First-principles data

When K3(HF)2(HSO4)(SO4) (space group C2) is calculated with r2SCAN (remark: without LO-TO splitting), the highest zone-center phonon frequency is 2873 cm⁻¹. When Dy3CuSiS7 (space group P63) is calculated with r2SCAN, the nearest neighbours (Si–S) is 2.10 Å, the nearest neighbours (Cu–S) is 2.22 Å and the nearest neighbours (Dy–S) is 2.75 Å. We ran r2SCAN with spin–orbit coupling on electrons in ScI3 (space group R-3) and found that its Seebeck coefficient at 600 K (doping 1e+18 per cm³) is -793 μV/K, its Seebeck coefficient at 600 K (doping 1e+19 per cm³) is -594 μV/K, its Seebeck coefficient at 600 K (doping 1e+20 per cm³) is -396 μV/K and its Seebeck coefficient at 600 K (doping 1e+21 per cm³) is -197 μV/K. When BaZnS2 (space group Pnma) is calculated with r2SCAN+rVV10 and r2SCAN, the strongest infrared line is 212 cm-1, the strongest infrared line's intensity is 344 km/mol, the total infrared intensity is 1455 km/mol and the highest polar longitudinal frequency is 388 cm-1.